DFT results

[one-shot HSE06 on r²SCAN+rVV10 orbitals and geometries] a free-standing (110) film of 10 cation layers cut from zinc blende (F-43m) ZnO, indexed on a 4.5 × 4.5 × 4.5 Å cell, 2×2 cell, with 3 H2O taken up on each face per 58 Å² cell (remark: not checked against measurements): energy relative to the bulk wurtzite (P63mc) phase and free H2O at 0 K = 36.2 meV per cation, energy of the crystal that it was cut from relative to the bulk wurtzite (P63mc) phase = 22.6 meV per cation